First-principles data

PBE0-D3(BJ) predicts that the gas-phase reaction AsEtCl2 → AsCl2 + Et has an initial-state As-C bond length for the ligand that is lost of 1.962 angstrom, a total Wiberg-Mayer bond index to the leaving ligand of 0.95, an inverse compliance constant of the breaking bond of 227 N/m, a Σq_Bader over the atoms of the leaving ligand, reactant state of -0.19 e and a vertical electronic dissociation energy (unrelaxed fragments) of 289 kJ mol⁻¹. DFT-r2SCAN predicts that an O atom (bonded to 1 In and 2 Ga; 3.73 Å from the defect) at an O vacancy (charge 0; the missing O was bonded to 2 In and 2 Ga; nearest metals Ga at 1.8 Å, In at 1.8 Å, Ga at 2.2 Å, In at 2.8 Å and Ga at 3.5 Å) in amorphous In-Ga oxide (In:Ga = 1:2) (remark: not checked against measurements; a learned potential made the glass; includes a lasting rearrangement of the glass; with the core hole its sign may differ) has an initial-state O 1s binding energy relative to the average for oxygen in the defect-free film of 0.09 eV and an initial-state O 1s core-level binding energy shift relative to the same atom in the defect-free structure of -0.33 eV. transition-state theory on r2SCAN+rVV10 predicts that the reaction Ru(EtCp)(NC4H4) → Ru(EtCp)* + NC4H4* (Ru(EtCp)(NC4H4) = (ethylcyclopentadienyl)(pyrrolyl)ruthenium) at a full inhibitor layer of aniline (bound by aniline → C6H6N* + ½ H2; 1.9 per nm²), less one molecule per cell, on Ru (0001), bare (1.57 nm² surface unit cell, gas-phase pressure of 10 Pa) (remark: not checked against measurements; the product can fall back, so it assumes a further step that takes 1 s; with estimated vibrations) has a common logarithm of the net per-site reaction rate in s⁻¹ at 150 °C, competition from other reactions ignored of -7.6, a common logarithm of the net per-site reaction rate in s⁻¹ at 250 °C, competition from other reactions ignored of -6.0 and a common logarithm of the net per-site reaction rate in s⁻¹ at 350 °C, competition from other reactions ignored of -4.9. DFT-HSE06 gives a substitutional cerium impurity at the hafnium site (CeHf) in hafnium oxide (Pca2<sub>1</sub>) (remark: less sure for a partly filled d or f shell; the host's gap may be too narrow; not checked against measurements) an acceptor ionization energy (0/−) of 3.54 eV and a (0/−) level's depth below the conduction band minimum of 2.54 eV. DD-r2SCAN gives a silver interstitial defect (Ag<sub>i</sub>) in 4H-silicon carbide (spin-polarized, total moment 1 μB at charge state +2 and 0 μB at charge state +1, not the lowest-energy structure but a metastable one at charge state +1) (remark: such barriers missed their lab check, and real ones can be far lower) a nonradiative hole capture barrier in the Marcus approximation, charge state +1 before capture of 0.15 eV. RPBE predicts that off-center Cl on Ta's site in tantalum disilicide (P6<sub>2</sub>22) (remark: not checked against measurements) has an E<sub>f</sub> − E<sub>f</sub>,min for Cl sites, Ta-rich limit bounded by zero native defect formation energy of 4.41 eV, an E<sub>f</sub> − E<sub>f</sub>,min for Cl sites, Si-rich limit bounded by zero native defect formation energy of 0.00 eV and a relative formation energy of Cl (most stable site = 0) at chemical potentials midway between the two limits of 1.59 eV. RPBE + defect scattering theory predicts that Cu on W's site in W (Im-3m) (remark: spin-orbit coupling would change it) has a dρ_0/dc (c → 0) of 8.00 μΩ cm per at.%. r2SCAN molecular dynamics gives a recoiling Si atom in silicon (Fd-3m) (PKA coordinated by 4 Si, 144-atom supercell, 0 K, recoil direction [-0.6 1 -0.49], 18° from the direction to a bonded neighbor, impact parameter 0.7 Å with the Si atom 2.2 Å ahead) (remark: not checked against measurements; may be too low, as the damage wasn't relaxed; from the kinematics of one head-on collision with a free atom) a minimum xenon ion kinetic energy to reach the recoil threshold for any stable defect of 23.6 eV and a minimum electron kinetic energy to reach the recoil threshold for any residual lattice damage of 153 keV. HSE06 on r2SCAN geometries gives an O atom (bonded to 3 In; to 4 In without the defect; 3.74 Å from the defect) at interstitial H (charge +1; as a hydroxyl; nearest metals In at 2.7 Å, In at 2.7 Å, In at 2.9 Å, Ga at 2.9 Å and In at 3.0 Å) in amorphous indium gallium oxide with an atomic In:Ga ratio of 1:1 (remark: such values missed their lab check; a learned potential made the glass) a ¹⁷O quadrupole coupling constant (C_Q) of 2.63 MHz. r2SCAN-D4/SMD//B3LYP-D4 with no outer waters predicts that the aqueous conversion of [Hf(C<sub>3</sub>H<sub>2</sub>O<sub>4</sub>)(OH)<sub>2</sub>(H<sub>2</sub>O)<sub>3</sub>] and C<sub>3</sub>H<sub>4</sub>O<sub>4</sub> into [Hf(C<sub>3</sub>H<sub>2</sub>O<sub>4</sub>)<sub>2</sub>(H<sub>2</sub>O)<sub>3</sub>] with elimination of 2 H<sub>2</sub>O (ligand, in any protonation state: malonate) (remark: not checked against measurements, and ωB97M-V/SMD's mean absolute error on binding constants is 8.1 log units) has a log10 equilibrium constant (25 °C) of 6.6. DFT-HSE06 gives a nitrogen interstitial defect (N<sub>i</sub>) in HZO (Pc) (polar orthorhombic phase, Hf and Zr in alternate (001) planes, charge -2, spin 1/2, about C1 symmetry, nucleus: Zr with 1 N at 2.11 Å and 7 O at 2.14 to 2.61 Å, 2.11 Å from the atom with the most spin) (remark: this charge is never the stable one; the isotropic part lacks core polarization) a Zr-91 spin-dipolar hyperfine constant A<sub>dip</sub> (A∥ = A<sub>iso</sub> + 2A_dip) of -1.30 MHz. ωB97M-V//ωB97X-D3(BJ) predicts that gaseous TaO(OMe) (name: methoxooxotantalum) (remark: spin-contaminated) has a positive-ion energy change on relaxing from the neutral's geometry of -0.13 eV and an anion relaxation energy (E<sub>relaxed</sub> − E<sub>neutral</sub> geometry) of -0.21 eV. DD-RSH-CAM predicts that a substitutional silver impurity at the aluminum site (AgAl) in InAl<sub>7</sub>N<sub>8</sub> (Cm) (alloy with ordered site occupancy, 2a crystallographic site with 4 adjacent nitrogen atoms, 1.91 Å away on average) has a zero-phonon line (ZPL) for electron capture at q = -1 of 2.54 eV, a reorganization energy for electron capture by the q = -1 defect of 0.59 eV, a mean phonon energy ħω for electron capture at q = -1 of 73 meV, a lower-bound estimate of the Huang–Rhys parameter S for electron trapping in charge state -1 of 8.0, a classical electron capture barrier for charge state -1 of 1.62 eV and a peak emission energy E<sub>em</sub> for electron capture at charge -1 (if radiative) of 1.95 eV. harmonic transition-state theory on optB88-vdW//rev-vdW-DF2 predicts that the loss of one H atom from adsorbed C<sub>2</sub>H<sub>4</sub> to the Ir(111) surface, leaving CH<sub>2</sub>CH* and H*, at a CH precoverage of 7.8 per nm² (1.03 nm² surface supercell) (remark: the same calculation in rev-vdW-DF2 missed its lab check on clean surfaces' barriers; any barrier to entering the layer is left out) has a log10 of the reactive uptake coefficient at 300 °C, excluding site blocking by the layer of -1.5. DD-PBE0 on HSE06 geometries predicts that the vacancy-vacancy pair (VGe–VSi) in zinc-blende SiGe (an ordered alloy, charge -3, spin 1/2, about C1 symmetry, nucleus: Si with 3 Ge at 2.41 to 2.51 Å, 5.55 Å from the atom with the most spin) (remark: sensitive to the k-mesh; rough, as it's sensitive to the k-mesh; the isotropic part lacks core polarization) has a ²⁹Si a<sub>iso</sub> of 21.7 MHz and an axial spin-dipolar term b of the ²⁹Si A-tensor (A∥ = a<sub>iso</sub> + 2b) of -0.47 MHz. CCSD(T)//PBE0-D3(BJ) predicts that the gas-phase reaction Zn(C2H5)F → ZnF + C2H5 (remark: not checked against measurements) has a reaction enthalpy at 298 K of 309.2 kJ mol⁻¹. r2SCAN+rVV10//PBE0-D3(BJ) gives the gas-phase reaction NHNH → NHN + H (remark: not checked against measurements) a reaction enthalpy at 298 K of 243.4 kJ mol⁻¹. PBE0-D3(BJ)//ωB97X-D3(BJ) gives the gas-phase dissociation Mo(CO)4(PMe3) → Mo(CO)3(PMe3) + CO (remark: not checked against measurements) a bond dissociation energy at 0 K of 1.77 eV. r2SCAN+rVV10 predicts that rock-salt MgO with 2 Be for Mg in 16 formula units (one quasi-random cell, (111) film clamped to the lattice of TiN, space group P1) (remark: not checked against measurements) has an average length of the bonds to beryllium of 1.620 angstrom, a shortest nearest-neighbour bond length at Be sites of 1.588 angstrom, an effective coordination number of Be of 3, a maximum displacement d<sub>max</sub> of Be from its ideal site of 0.83 angstrom, an average length of the bonds to magnesium of 2.097 angstrom and a shortest nearest-neighbour bond length at Mg sites of 1.993 angstrom. ωB97X-D3(BJ) gives the insertion reaction SnCl<sub>4</sub> + SiCl<sub>2</sub> → Sn(SiCl<sub>3</sub>)Cl<sub>3</sub> in the gas phase a molar activation entropy from infinitely separated reactants along the singlet reaction path at 1 bar and 298 K of -162.4 J/(mol K) and a ΔZPE‡ (singlet, relative to separated reactants) of 2.7 kJ mol⁻¹. DFT-PBEsol gives polar orthorhombic (Pca21) HfO2 with N on 1.56% of the anion sites and F on 1.56% of the anion sites (zero stress, Hf<sub>32</sub>O<sub>62</sub>NF supercell, single domain, axis 1 ∥ long axis, axis 3 ∥ P (fluorite reference)) (remark: not checked against measurements) a d33 of -1.7 pm/V, a d31 of -2.6 pm/V, a d32 of -1.9 pm/V, a d15 of -2.5 pm/V, a d24 of 7.2 pm/V and a film piezoelectric modulus d33,f under substrate clamping, along c of -3.08 pm/V. r2SCAN-D4/SMD//B3LYP-D4 predicts that water attack on Si(CH<sub>3</sub>)<sub>3</sub>-OCH<sub>2</sub>CH<sub>3</sub> with Si–O bond rupture under aqueous conditions (adduct-free direct route in pure H₂O, 3 explicit waters in addition to the reactants) (remark: this method missed its lab check) has a Gibbs free energy of activation ΔG‡ at 25 °C for the greatest climb from the reactants or any previously reached minimum of 133.3 kJ mol⁻¹ and a log10 of the pseudo-first-order Eyring rate constant per bond in s⁻¹ at 25 °C in pure water of -10.6. HSE06 on r2SCAN geometries predicts that a Ga atom (bonded to 4 O; 3.95 Å from the defect) at an O vacancy holding one H (charge -1; as H on metal; the missing O was bonded to 3 Ga; nearest metals In at 1.6 Å, Zn at 1.7 Å, In at 2.6 Å, Ga at 2.7 Å and Zn at 3.9 Å) in amorphous In-Ga-Zn oxide (In:Ga:Zn = 1:2:1) (remark: such values missed their lab check; a learned potential made the glass; metals trap two of the electrons, and in HSE06 such forms are almost never as stable as charge +1) has a C_Q (e²qQ/h) of ⁷¹Ga of -8.7 MHz. ωB97M-V/SMD//B3LYP-D4 gives H<sub>3</sub>PO<sub>4</sub>-mediated water attack that cleaves the Si–O bond of Si(CH<sub>3</sub>)(OH)<sub>2</sub>-OSi(OH)<sub>3</sub> (a molecular model of a low-κ organosilicate) in aqueous solution (3 additional explicit water molecules, 1 M etchant, direct pathway without adduct formation) (remark: this method missed its lab check; the change with temperature is unreliable) a Gibbs free energy of activation ΔG‡ at 80 °C for the greatest climb from the reactants or any previously reached minimum of 99.0 kJ mol⁻¹, a log₁₀(k<sub>TST</sub>/s⁻¹) per bond (80 °C, [etchant] = 1 M) of -1.8, a Gibbs free energy of activation ΔG‡ at 160 °C for the greatest climb from the reactants or any previously reached minimum of 118.5 kJ mol⁻¹ and a log₁₀(k<sub>TST</sub>/s⁻¹) per bond (160 °C, [etchant] = 1 M) of -1.3. DFT (LDA) gives Gd-doped wurtzite Ga<sub>0.75</sub>Sc<sub>0.25</sub>N with Gd on 4.17% of cation sites (fully relaxed, single Ga<sub>34</sub>Sc<sub>12</sub>Gd<sub>2</sub>N<sub>48</sub> SQS) (remark: not checked against measurements) an ε<sub>⊥</sub>(0) relative to c at fixed strain of 11.01 and a low-frequency dielectric constant for E ∥ c, clamped cell of 13.51. B2GP-PLYP-D3(BJ)//ωB97X-D3(BJ) gives gaseous WO(OH)⁻ (triplet, anion of: hydroxooxotungsten) (remark: the singlet is spin-contaminated, so the true gap is probably about twice this; a ground state's spin is unsure) a singlet energy relative to the triplet (without ZPE) of 0.27 eV. ωB97M-V//PBE0-D3(BJ) gives the gas-phase reaction BiH2(OtBu) → BiH + tBuOH (remark: not checked against measurements; spin-orbit coupling is treated only roughly) a reaction enthalpy at 298 K of -6.9 kJ mol⁻¹, a reaction Gibbs free energy at 298 K and 1 bar of -48 kJ mol⁻¹, a reaction Gibbs free energy at 500 K and 1 bar of -76 kJ mol⁻¹ and a reaction Gibbs free energy at 700 K and 1 bar of -104 kJ mol⁻¹. r2SCAN+rVV10 predicts that (La, Si)-codoped Hf<sub>0.5</sub>Zr<sub>0.5</sub>O<sub>2</sub> in the antipolar Pbca structure (12.5% and 6.25% cation substitution, respectively, with compensating vacancies at 3.12% of O sites) (fully relaxed, single Hf<sub>13</sub>Zr<sub>13</sub>La<sub>4</sub>Si<sub>2</sub>O<sub>62</sub> SQS) has a Bader charge of La (average) of 2.16 e, a Bader charge of Hf (average) of 2.72 e, a Bader charge of Zr (average) of 2.67 e, a Bader charge of Si (average) of 3.30 e and a Bader charge of O (average) of -1.38 e. r2SCAN-D4//ωB97X-D3(BJ) predicts that the gas-phase ion-pair formation e⁻ + AlMe(OEt) → Al(OEt)⁺ + CH3⁻ + e⁻ (remark: not checked against measurements) has a thermochemical threshold at 0 K of 10.01 eV. RPBE gives Mg<sub>2</sub>Ni<sub>3</sub>P (R-3m) (remark: not checked against measurements) a product of bulk resistivity and electron mean free path for current along a, with constant mean free path of 16.4 ×10⁻¹⁶ Ω m², a ρλ along the c axis at constant λ of 6.25 ×10⁻¹⁶ Ω m² and a directionally averaged resistivity–mean free path product, constant-λ approximation of 10.6 ×10⁻¹⁶ Ω m². harmonic transition-state theory on RPBE//rev-vdW-DF2 predicts that the reaction (Cp)* → cyclo[CCHCHCHCH]* + H* on Si-terminated ZrSi2(021) (axes c < a < b) has a log10 of the forward rate constant in s⁻¹ at 200 °C of 4.7, a log10 of the forward rate constant in s⁻¹ at 300 °C of 6.2, a log10 of the forward rate constant in s⁻¹ at 400 °C of 7.3 and a log10(k<sub>rev</sub>/s⁻¹) at 300 °C, per site at unit coverages of 2.9. r2SCAN-D4//rev-vdW-DF2 predicts that solid Cd(C11H22N2PSSe)2 (C11H22N2PSSe has SMILES CC(C)P(=S)(N=C([Se-])N1CCCC1)C(C)C) (ordered representation of a disordered molecular crystal, in space group P-1, primitive cell containing 2 formula units) (remark: the same calculation in rev-vdW-DF2 missed its lab check on differences between like compounds) has an electronic energy change on sublimation (no vibrational terms) of 206.9 kJ mol⁻¹, a molar enthalpy of sublimation at T = 298 K, taken as the electronic sublimation energy minus 2RT of 202.0 kJ mol⁻¹ and a static sublimation energy (D4 dispersion term only) of 133.4 kJ mol⁻¹.